1. ordered Ge0.375Si0.625 (Cmm2), +1.6% uniaxial strain along [010], other dimensions held: GFN1-xTB (tight binding) E_strain 2.456 meV per atom, tension-positive uniaxial stress 2.116 GPa